Simulation summary

Within r²SCAN+rVV10, Cs2MgI3Br (Immm) is found to have a me* of 0.48 mₑ. Sc3Hf4ZrN8 (R-3m, no. 166) was studied in r2SCAN, where its optical absorption per unit volume of a small spherical particle in water between 400 and 700 nm equals 55 μm²/μm³ and its optical absorption per unit volume of a small spherical particle in water between 700 and 1350 nm equals 1.2 μm²/μm³.